Computed values

crystal; space group; system; theory; result
Co3Mn10N13; R3m, rhombohedral; -; r²SCAN; "shear modulus 102 GPa; Young's modulus of elasticity 263 GPa"
Au3TaTe4; P-43m, cubic; (100) slab; r2SCAN+rVV10; surface energy per unit area 0.44 J/m²